Computed values

r²SCAN run on AgPd9Sc2 in P4/mmm finished: nearest-neighbour Sc–Pd distance = 2.78 Å, nearest-neighbour Pd–Ag distance = 2.80 Å, distance between nearest palladium atoms = 2.80 Å
r²SCAN run on Al2InP3 in Cc finished: energy spacing of the two uppermost valence bands = 0.00 eV